First-principles data

When Na on Ga's site in wurtzite GaN (P63mc) (charge +1, spin 3/2, about C3v symmetry, nucleus: Ga with 4 N at 1.94 to 1.95 Å, 3.45 Å from the atom with the most spin, mean of 3 alike) is calculated with HSE06 (remark: the sign means little, as η is near 1), the ⁶⁹Ga nuclear quadrupole coupling eQV_zz/h is 2.19 MHz and the nuclear quadrupole coupling asymmetry η is 0.96.